Fe5Ni3B4 [Pm, no. 6] / r2SCAN (remark: doubtful: it includes the strain energy of another functional's geometry) / mixing energy relative to Ni2B and Fe2B in the I4/mcm structure 35.6 meV per atom